At the PBEsol level, lanthanum bismuth aluminum oxide (LaBiAl$_{2}$O$_{6}$) in R32, #155 shows a density ρ of 7.681 g/cm³, a ⟨d$_{NN}$⟩ of 2.007 angstrom, an a of 5.356 angstrom, a lattice parameter c of 13.00 angstrom and an average distance from the Bi site to its 3 nearest neighbors of 2.399 angstrom.